r2SCAN+rVV10 gives C$_{3}$H$_{6}$BrLiN$_{2}$ [P2$_{1}$/c, monoclinic] a m$_{e}$* (30° from a*) of 2.7 m_0, an electron effective mass along b of 3.8 m_0 and a conduction-band effective mass at 6° from [10−1] of 4.8 m_0.